DFT results

With DFT (LDA), we obtain for BeCu2ZrS4 [I-42m, No. 121] a theoretical direct band gap of 1.259 eV.

Calculations on C4O2Se4 [P21/c, No. 14] (+0.75% biaxial strain in the (010) plane) with DD-RSH-CAM yield a theoretical direct band gap of 4.734 eV.

Calculations on Sr3WO6 [C2/m] (+1% biaxial strain in the (010) plane) with DFT-HSE06 yield a theoretical direct band gap of 4.620 eV, a hole eff. mass (directional harmonic avg.) of 2.330 m₀, a strain energy of 1.792 meV/atom and a mean biaxial stress (tension positive) of 2.083 GPa.

Calculations on Ba2AlSnAs [P21/m, No. 11] (on the lattice of Ba2GaSnAs) with DFT-HSE06 yield a theoretical direct band gap of 0.799 eV.